KB6 (Pm-3m): theory against experiment

### Density
| source | value | notes |
|---|---|---|
| DFT-r2SCAN | 2.31 g/cm³ | calculated |
| DFT-PBE | 2.29 g/cm³ | calculated |
| experiment | 2.29 g/cm³ | CaB6 type, cubic, liquid displacement |
| experiment | 2.28 g/cm³ | cubic |

### Lattice constant a
| source | value | notes |
|---|---|---|
| r2SCAN+rVV10 | 4.205 Å | calculated |
| r2SCAN-L | 4.207 Å | calculated |
| DFT-PBE | 4.223 Å | calculated |
| BEEF-vdW | 4.228 Å | calculated |
| optB88-vdW | 4.212 Å | calculated |
| RPBE | 4.258 Å | calculated |
| rev-vdW-DF2 | 4.207 Å | calculated |
| HSEsol | 4.19 Å | calculated |
| DFT-r2SCAN | 4.211 Å | calculated |
| DFT-PBEsol | 4.199 Å | calculated |
| DFT (LDA) | 4.161 Å | calculated |
| PBE0 | 4.206 Å | calculated |
| DFT-HSE06 | 4.205 Å | calculated |
| vdW-DF3-opt2 | 4.201 Å | calculated |
| experiment | 4.232 Å | - |
| experiment | 4.233 Å | cubic |